crystal & system & theory & remark & result \\
\hline
amorphous HfO2 with 6.7 F/nm² & ligand transfer F* + In(CH3)3 → CH3* + InF(CH3)2, which hands CH3 to a top Hf atom (originally bonded to 5 F and 1 O), 1.19 nm² cell & r²SCAN+rVV10 & not checked against measurements; one patch of a glass that a learned potential made; the ligand ends on another atom; the surface is metastable, as it has a lower form & reaction energy (from the separated reactants to the separated products) 1.26 eV; desorption energy of the gaseous product 1.77 eV \\
layered hexagonal (held flat) GaN with Ca on 33.3% of the cation sites and Ta on 16.7% of the cation sites & stress-free, one quasi-random Ga24Ca16Ta8N48 cell & HSE06 on r²SCAN+rVV10 geometries & not checked against measurements & energy relative to the wurtzite phase 123.6 meV per formula unit \\
substitutional B at a top-layer Ru site of Al/Ru-terminated RuAl(110) & B relaxes off the site & r²SCAN+rVV10 on rescaled rev-vdW-DF2 geometries & the same calculation in rev-vdW-DF2 missed its lab check on pure metals; the slab may have a lower magnetic state & substitution energy (B taken from gaseous BH3 minus 3/2 H2, Ru returned to solid Ru) -0.17 eV; segregation energy (from the like site 4.2 Å deep, negative if this site is favored) -1.50 eV \\
tetragonal-phase ZrO2 with space group P42/nmc & clamped to the polar phase's (111) plane at +1% biaxial strain, in its own lowest orientation & HSE06 on r²SCAN+rVV10 geometries & not checked against measurements & calculated band gap 5.70 eV \\
gaseous Fe(PF3) & name: (trifluorophosphine)iron & r²SCAN-D4//ωB97X-D3(BJ) & not checked against measurements & anion vertical detachment energy 1.16 eV \\
reaction Ir(hfac)(CO)2* + H* → Ir(CO)2* + Hhfac* on Ir(111) & Hhfac: hexafluoroacetylacetone (enol), hfac: hexafluoroacetylacetonate & r²SCAN+rVV10//rev-vdW-DF2 & the same calculation in rev-vdW-DF2 missed its lab check; the saddle is only one stage's, and another may be higher; DFT didn't follow the whole path & activation barrier from the separately adsorbed reactants 1.12 eV \\
the reaction HfNCl2* + H* → HfNCl* + HCl* on Hf/N-terminated HfN(100) & - & harmonic transition-state theory on RPBE//rev-vdW-DF2 & the program warned about an electronic state; freeing the products takes more than this barrier; a much lower path may exist; only an estimate, as no saddle converged; a reactant or product has no intact minimum & log10 of the forward rate constant in s⁻¹ (200 °C, per site at unit coverages) -19.8; log10 of the forward rate constant in s⁻¹ (300 °C, per site at unit coverages) -14.0; log10 of the forward rate constant in s⁻¹ (400 °C, per site at unit coverages) -9.9 \\
scission of surface-bound CH2C into surface-bound CH2 and a carbon adatom on the Al/Ni termination of NiAl(110) & - & rev-vdW-DF2 & not checked against measurements & reaction energy (each species adsorbed separately) 0.84 eV \\